Cu self-diffusion along the Σ27 (115)[1-10] symmetric tilt grain boundary in fcc Cu / r²SCAN (remark: this method missed its lab check; may depend on the cell's width) / self-interstitial migration barrier along [55-2] (Cu): 0.68 eV